DFT results

harmonic transition-state theory on RPBE//rev-vdW-DF2 predicts that the reaction Mo(CH2CHCH2)Cp(CO)2* → Mo(cyclo[CCHCHCHCH])(CH2CHCH2)(CO)2* + H* on Mo(110) precovered with 11.4 O per nm² (slab cell with a surface area of 1.75 nm²) (remark: the layer rearranges into a higher form than its reference, and a lower one may exist; the layer has a lower arrangement that the search missed; may be too fast, as any rise to the separated fragments isn't counted; the reactant is unbound in this method, so this means little) has a log₁₀ of the forward rate constant kf (s⁻¹) at 200 °C of -5.6, a log₁₀ of the forward rate constant kf (s⁻¹) at 300 °C of -2.4 and a log₁₀ of the forward rate constant kf (s⁻¹) at 400 °C of -0.1. harmonic transition-state theory on optB88-vdW//rev-vdW-DF2 gives the reaction Cu(P(CH3)3)(Cp)* → Cu(cyclo[CCHCHCHCH])(P(CH3)3)* + H* on Al-terminated θ-CuAl2(001) precovered with 21.9 Cu per nm² (slab cell with a surface area of 1.83 nm²) (remark: the same calculation in rev-vdW-DF2 missed its lab check on clean surfaces' barriers; an adsorbate's ring lies on the surface, and has nearly left its metal; it may split as it lands; the layer has a lower arrangement that the search missed; the surface itself rearranges; the layer is metastable; may be too fast, as any rise to the separated fragments isn't counted) a log₁₀ of the forward rate constant kf (s⁻¹) at 200 °C of -0.9, a log₁₀ of the forward rate constant kf (s⁻¹) at 300 °C of 1.5 and a log₁₀ of the forward rate constant kf (s⁻¹) at 400 °C of 3.2. harmonic transition-state theory on rev-vdW-DF2 gives CO2* → CO* + O* on Ru(10-15) at a CO precoverage of 8.9 nm⁻² (slab cell with a surface area of 1.35 nm²) (remark: this method missed its lab check on clean surfaces' barriers; the layer rearranges into a higher form than its reference, and a lower one may exist; the search may have missed a lower arrangement of the layer) a log₁₀ of the forward rate constant kf (s⁻¹) at 200 °C of 6.0, a log₁₀ of the forward rate constant kf (s⁻¹) at 300 °C of 7.3, a log₁₀ of the forward rate constant kf (s⁻¹) at 400 °C of 8.2 and a log10 of the reverse rate constant in s⁻¹ at 300 °C, per site at unit coverages of 2.7. harmonic transition-state theory on RPBE//rev-vdW-DF2 gives the surface reaction NiCl* + H* → Ni* + HCl* on the Al-terminated Ni2Al3(10-11) surface (remark: the path's real top is probably higher; only an estimate, as no saddle converged) a common logarithm of the rate constant of the forward reaction in s⁻¹ per site, at 200 °C and unit coverages of -9.7, a common logarithm of the rate constant of the forward reaction in s⁻¹ per site, at 300 °C and unit coverages of -5.4, a common logarithm of the rate constant of the forward reaction in s⁻¹ per site, at 400 °C and unit coverages of -2.4 and a log10 of the reverse rate constant in s⁻¹ at 300 °C, per site at unit coverages of 13.1. harmonic transition-state theory on optB88-vdW//rev-vdW-DF2 gives the reaction Rh(acac)(cod)* + O* → Rh(cod)* + CH3C(O)2CHC(CH3)O* on Rh(111) precovered with 7.6 O per nm² (1.57 nm² cell, acac: acetylacetonate, cod: 1,5-cyclooctadiene) (remark: the same calculation in rev-vdW-DF2 missed its lab check on clean surfaces' barriers; the layer rearranges into a higher form than its reference, and a lower one may exist; the layer has a lower arrangement that the search missed; the barrier may be too high, as the path starts above the reactants' lowest state; the search may have missed a lower arrangement of the layer; the barrier may be too low, as DFT didn't follow the whole path; DFT didn't follow the whole path; may be too fast, as any rise to the separated fragments isn't counted) a common logarithm of the rate constant of the forward reaction in s⁻¹ per site, at 200 °C and unit coverages of -6.8, a common logarithm of the rate constant of the forward reaction in s⁻¹ per site, at 300 °C and unit coverages of -3.6 and a common logarithm of the rate constant of the forward reaction in s⁻¹ per site, at 400 °C and unit coverages of -1.3. harmonic transition-state theory on rev-vdW-DF2 gives HCOOH(ads) → HCO(ads) + OH(ads) on Ir(111) at an acac precoverage of 1.9 nm⁻² (1.61 nm² cell, acac: acetylacetonate) (remark: this method missed its lab check on clean surfaces' barriers) a log₁₀ of the forward rate constant kf (s⁻¹) at 200 °C of 8.7, a log₁₀ of the forward rate constant kf (s⁻¹) at 300 °C of 9.2, a log₁₀ of the forward rate constant kf (s⁻¹) at 400 °C of 9.6 and a log10 of the reverse rate constant in s⁻¹ at 300 °C, per site at unit coverages of 8.7. harmonic transition-state theory on optB88-vdW//rev-vdW-DF2 predicts that the reaction Ni(Me-amd)2* → Ni(CH3NC(CH3)NCH2)(Me-amd)* + H* on Ni/Si-terminated NiSi(111) precovered with 5.2 Cl per nm² (1.54 nm² cell, Me-amd: N,N'-dimethylacetamidinate) (remark: the same calculation in rev-vdW-DF2 missed its lab check on clean surfaces' barriers; the layer rearranges into a higher form than its reference, and a lower one may exist; the search may have missed a lower arrangement of the layer; may be too fast, as any rise to the separated fragments isn't counted) has a log₁₀ of the forward rate constant kf (s⁻¹) at 200 °C of 1.8, a log₁₀ of the forward rate constant kf (s⁻¹) at 300 °C of 3.8, a log₁₀ of the forward rate constant kf (s⁻¹) at 400 °C of 5.1 and a log10 of the reactive sticking coefficient at 300 °C, neglecting site blocking by the layer of 0.0. harmonic transition-state theory on RPBE//rev-vdW-DF2 predicts that the reaction Zr(cyclo[C(CH2)CHCHCHCH])* → Zr* + cyclo[C(CH2)CHCHCHCH]* on Al-terminated D023-ZrAl3(110) (remark: a much lower path may exist) has a log₁₀ of the forward rate constant kf (s⁻¹) at 200 °C of -15.2, a log₁₀ of the forward rate constant kf (s⁻¹) at 300 °C of -10.3, a log₁₀ of the forward rate constant kf (s⁻¹) at 400 °C of -6.9 and a log10 of the reverse rate constant in s⁻¹ at 300 °C, per site at unit coverages of 6.4. harmonic transition-state theory on RPBE//rev-vdW-DF2 predicts that the reaction Cu(dmap)* → Cu* + dmap* on Al/Cu-terminated η2-CuAl(001) (axes b < c < a) (dmap: 1-dimethylamino-2-propoxide) (remark: the surface itself rearranges; DFT didn't follow the whole path) has a log₁₀ of the forward rate constant kf (s⁻¹) at 200 °C of 5.8, a log₁₀ of the forward rate constant kf (s⁻¹) at 300 °C of 7.0, a log₁₀ of the forward rate constant kf (s⁻¹) at 400 °C of 7.8 and a log10 of the reverse rate constant in s⁻¹ at 300 °C, per site at unit coverages of 9.5. harmonic transition-state theory on RPBE//rev-vdW-DF2 predicts that the reaction Ru(tmm)(CO)3* → Ru(tmm)(CO)2* + CO* on Al-terminated RuAl(100) precovered with 6.2 CH3 per nm² (1.61 nm² cell, tmm: trimethylenemethane) (remark: DFT didn't follow the whole path; may be too fast, as any rise to the separated fragments isn't counted; the reactant is unbound in this method, so this means little) has a log₁₀ of the forward rate constant kf (s⁻¹) at 200 °C of -25.1, a log₁₀ of the forward rate constant kf (s⁻¹) at 300 °C of -18.9 and a log₁₀ of the forward rate constant kf (s⁻¹) at 400 °C of -14.5. harmonic transition-state theory on rev-vdW-DF2 gives the surface reaction Ta(CH3)3Cl2(ad) → Ta(CH3)2Cl2(ad) + CH3(ad) on Si-terminated TaSi2(10-12) after deposition of 11.8 Si atoms/nm² (slab cell with a surface area of 1.53 nm²) (remark: this method missed its lab check on clean surfaces' barriers; the surface itself rearranges; no saddle, as the path falls straight to the products; may be too fast, as any rise to the separated fragments isn't counted; further bonds break past the saddle) a log₁₀ of the forward rate constant kf (s⁻¹) at 200 °C of 10.3, a log₁₀ of the forward rate constant kf (s⁻¹) at 300 °C of 10.4, a log₁₀ of the forward rate constant kf (s⁻¹) at 400 °C of 10.4 and a log10 of the fraction of gas-phase collisions with the surface that lead to reaction at 300 °C of -1.4. harmonic transition-state theory on optB88-vdW//rev-vdW-DF2 gives the reaction Mo(C6H6)2* → Mo(cyclo[CCHCHCHCHCH])(C6H6)* + H* on Si-terminated tetragonal MoSi2(112) precovered with 1.2 C6H6 per nm² (slab cell with a surface area of 1.65 nm²) (remark: the same calculation in rev-vdW-DF2 missed its lab check on clean surfaces' barriers; an adsorbed state may be short-lived; may be too fast, as any rise to the separated fragments isn't counted) a log₁₀ of the forward rate constant kf (s⁻¹) at 200 °C of 0.3, a log₁₀ of the forward rate constant kf (s⁻¹) at 300 °C of 2.3 and a log₁₀ of the forward rate constant kf (s⁻¹) at 400 °C of 3.8.